First-principles data

Ta₃NbAs₄O₄ (space group P1) by PBEsol+DMFT => largest lasting magnetic moment of any d shell in the paramagnetic regime 0.136 Bohr magnetons, max. instantaneous d moment 1.617 Bohr magnetons, mass enhancement m*/m 1.037
TiNiP (space group P-6m2) by PBEsol+DMFT => largest lasting magnetic moment of any d shell in the paramagnetic regime 0.172 Bohr magnetons, max. instantaneous d moment 1.618 Bohr magnetons, mass enhancement m*/m 1.203
Sr2ScRuO6 (space group Fm-3m), on the lattice of Ba2ScRuO6 by PBEsol+DMFT => largest lasting magnetic moment of any d shell in the paramagnetic regime 2.357 Bohr magnetons, max. instantaneous d moment 2.670 Bohr magnetons
Ta₂V₃ (space group Fmmm) by PBEsol+DMFT => largest lasting magnetic moment of any d shell in the paramagnetic regime 0.329 Bohr magnetons, max. instantaneous d moment 1.917 Bohr magnetons, mass enhancement m*/m 1.251
Ru₂AuGa₄ (space group I4/mmm) by PBEsol+DMFT => largest lasting magnetic moment of any d shell in the paramagnetic regime 0.142 Bohr magnetons, max. instantaneous d moment 1.458 Bohr magnetons, mass enhancement m*/m 1.141
Hf2NiSn3 (space group R-3m) by PBEsol+DMFT => largest lasting magnetic moment of any d shell in the paramagnetic regime 0.050 Bohr magnetons, max. instantaneous d moment 0.941 Bohr magnetons, mass enhancement m*/m 1.057
LaRhTe (space group F4̄3m) by PBEsol+DMFT => largest lasting magnetic moment of any d shell in the paramagnetic regime 0.027 Bohr magnetons, max. instantaneous d moment 1.115 Bohr magnetons
TiZrSn₂Bi₂ (space group P4mm) by PBEsol+DMFT => largest lasting magnetic moment of any d shell in the paramagnetic regime 0.158 Bohr magnetons, max. instantaneous d moment 1.682 Bohr magnetons, mass enhancement m*/m 1.090